SrMg2S3 (space group P-3m1), Mg vacancy defect (Vac_Mg), in the growth regime where the defect forms most readily by r²SCAN with HSE06 band edges (remark: further charges may be stable) => formation energy with Fermi level in mid gap 0.52 eV
gasparite-(La) (LaAsO4), (011) surface, O-terminated, with O and LaAs beneath by r2SCAN => outer atoms move out from slab middle (O) -0.02 Å